Calculated properties

Crystal  Symmetry  Case  Functional  Surface energy [J m⁻²]
Sr16Ru15O48  P-1  (01-2) surface  DFT (r2SCAN)  1.17
Gd3LuTa12O36  Cm  (100) surface  DFT (r2SCAN)  1.22
(321)-oriented cubic Sr3Au4Al4 surface  I-43m  -  DFT (r2SCAN)  0.87
TmFeAl  Amm2  (211) surface  DFT (r2SCAN)  1.57